Calculated properties

| crystal | symmetry | functional | result |
|---|---|---|---|
| BiCuGe2O6 | C2/c, monoclinic | r2SCAN with spin–orbit coupling | spin-orbit-induced spin splitting in the valence band 0.00 meV; spin-splitting parameter α of the valence band 0.00 eV Å; spin-orbit-induced spin splitting in the conduction band 0.00 meV; conduction band spin splitting parameter αc 0.00 eV Å |
| C2H6N8O5 | P-1 | r2SCAN with spin–orbit coupling | spin-orbit-induced spin splitting in the valence band 0.00 meV; spin-splitting parameter α of the valence band 0.00 eV Å; spin-orbit-induced spin splitting in the conduction band 0.00 meV; conduction band spin splitting parameter αc 0.00 eV Å |
| C16H10F2N2 | P2_1/c, monoclinic | r2SCAN with spin–orbit coupling | spin-orbit-induced spin splitting in the valence band 0.00 meV; spin-splitting parameter α of the valence band 0.00 eV Å; spin-orbit-induced spin splitting in the conduction band 0.00 meV; conduction band spin splitting parameter αc 0.00 eV Å |
| C16H26Cl2N4O4Pt | P-1, triclinic | r2SCAN with spin–orbit coupling | spin-orbit-induced spin splitting in the valence band 0.00 meV; spin-splitting parameter α of the valence band 0.00 eV Å; spin-orbit-induced spin splitting in the conduction band 0.00 meV; conduction band spin splitting parameter αc 0.00 eV Å |
| LaNb2O6Cl | Pnma | r2SCAN with spin–orbit coupling | spin-orbit-induced spin splitting in the valence band 0.00 meV; spin-splitting parameter α of the valence band 0.00 eV Å; spin-orbit-induced spin splitting in the conduction band 0.00 meV; conduction band spin splitting parameter αc 0.00 eV Å |
| BeGeO4Pb | Cm, monoclinic | r2SCAN with spin–orbit coupling | spin-orbit-induced spin splitting in the valence band 21 meV; spin-orbit-induced spin splitting in the conduction band 280 meV; conduction band spin splitting parameter αc 0.89 eV Å |
| wurtz-stannite CdLi2S4Si | - | r2SCAN with spin–orbit coupling | spin-orbit-induced spin splitting in the valence band 0.00 meV; spin-orbit-induced spin splitting in the conduction band 0.00 meV |
| AgCl6RbZr | P-31c, trigonal | r2SCAN with spin–orbit coupling | spin-orbit-induced spin splitting in the valence band 0.00 meV; spin-splitting parameter α of the valence band 0.00 eV Å; spin-orbit-induced spin splitting in the conduction band 0.00 meV; conduction band spin splitting parameter αc 0.00 eV Å |
| Na6BaO4 | P42/nmc | r2SCAN with spin–orbit coupling | spin-orbit-induced spin splitting in the valence band 0.00 meV; spin-splitting parameter α of the valence band 0.00 eV Å; spin-orbit-induced spin splitting in the conduction band 0.00 meV; conduction band spin splitting parameter αc 0.00 eV Å |
| HgINO3 | Pnma, orthorhombic | r2SCAN with spin–orbit coupling | spin-orbit-induced spin splitting in the valence band 0.00 meV; spin-splitting parameter α of the valence band 0.00 eV Å; spin-orbit-induced spin splitting in the conduction band 0.00 meV; conduction band spin splitting parameter αc 0.00 eV Å |
| O9P2Se2 | Cc, monoclinic | r2SCAN with spin–orbit coupling | spin-orbit-induced spin splitting in the valence band 0.00 meV; spin-orbit-induced spin splitting in the conduction band 4 meV; conduction band spin splitting parameter αc 0.07 eV Å |
| S7Sb2Ta2 | Imm2, orthorhombic | r2SCAN with spin–orbit coupling | spin-orbit-induced spin splitting in the valence band 27 meV; spin-orbit-induced spin splitting in the conduction band 0.00 meV; conduction band spin splitting parameter αc 0.12 eV Å |
| AlN3Sr3 | P2_1/c, monoclinic | r2SCAN with spin–orbit coupling | spin-orbit-induced spin splitting in the valence band 0.00 meV; spin-splitting parameter α of the valence band 0.00 eV Å; spin-orbit-induced spin splitting in the conduction band 0.00 meV; conduction band spin splitting parameter αc 0.00 eV Å |
| BaCu2F8 | C2, monoclinic | r2SCAN with spin–orbit coupling | spin-orbit-induced spin splitting in the valence band 4 meV; spin-orbit-induced spin splitting in the conduction band 5 meV |
| RbAlCl4 | Pnma | r2SCAN with spin–orbit coupling | spin-orbit-induced spin splitting in the valence band 0.00 meV; spin-splitting parameter α of the valence band 0.00 eV Å; spin-orbit-induced spin splitting in the conduction band 0.00 meV; conduction band spin splitting parameter αc 0.00 eV Å |
| AsO8RbV2 | P-3, trigonal | r2SCAN with spin–orbit coupling | spin-orbit-induced spin splitting in the valence band 0.00 meV; spin-splitting parameter α of the valence band 0.00 eV Å; spin-orbit-induced spin splitting in the conduction band 0.00 meV; conduction band spin splitting parameter αc 0.00 eV Å |
| Ac2Br8Sn | C2/m, monoclinic | r2SCAN with spin–orbit coupling | spin-orbit-induced spin splitting in the valence band 0.00 meV; spin-splitting parameter α of the valence band 0.00 eV Å; spin-orbit-induced spin splitting in the conduction band 0.00 meV; conduction band spin splitting parameter αc 0.00 eV Å |
| C16H13FO2S | P-1 | r2SCAN with spin–orbit coupling | spin-orbit-induced spin splitting in the valence band 0.00 meV; spin-splitting parameter α of the valence band 0.00 eV Å; spin-orbit-induced spin splitting in the conduction band 0.00 meV; conduction band spin splitting parameter αc 0.00 eV Å |
| C11H12NO5P | P2_1, monoclinic | r2SCAN with spin–orbit coupling | spin-orbit-induced spin splitting in the valence band 0.00 meV; spin-orbit-induced spin splitting in the conduction band 0.00 meV |
| Ag2Cs3KSb2 | Pm, monoclinic | r2SCAN with spin–orbit coupling | spin-orbit-induced spin splitting in the valence band 31 meV; spin-splitting parameter α of the valence band 0.23 eV Å; spin-orbit-induced spin splitting in the conduction band 0.00 meV; conduction band spin splitting parameter αc 0.15 eV Å |
| Br6Pb4S | Cm, monoclinic | r2SCAN with spin–orbit coupling | spin-orbit-induced spin splitting in the valence band 6 meV; spin-splitting parameter α of the valence band 0.08 eV Å; spin-orbit-induced spin splitting in the conduction band 27 meV; conduction band spin splitting parameter αc 0.53 eV Å |
| Ag3Cl2F6V | C2/m, monoclinic | r2SCAN with spin–orbit coupling | spin-orbit-induced spin splitting in the valence band 0.00 meV; spin-splitting parameter α of the valence band 0.00 eV Å; spin-orbit-induced spin splitting in the conduction band 0.00 meV; conduction band spin splitting parameter αc 0.00 eV Å |
| SrTiGeO5 | C2/c | r2SCAN with spin–orbit coupling | spin-orbit-induced spin splitting in the valence band 0.00 meV; spin-splitting parameter α of the valence band 0.00 eV Å; spin-orbit-induced spin splitting in the conduction band 0.00 meV; conduction band spin splitting parameter αc 0.00 eV Å |
| AsO6Y3 | Cmc2_1, orthorhombic | r2SCAN with spin–orbit coupling | spin-orbit-induced spin splitting in the valence band 0.00 meV; spin-orbit-induced spin splitting in the conduction band 0.00 meV |